MgZn3SeTe3 (space group P3m1), on the lattice of MgCd3SeTe3 by PBEsol => harmonic average of the effective mass of holes over crystal directions 0.167 mₑ, Voigt–Reuss–Hill shear modulus 15.79 GPa, E_VRH 38.10 GPa, elastic stiffness constant C11 41.08 GPa, elastic stiffness constant C12 13.11 GPa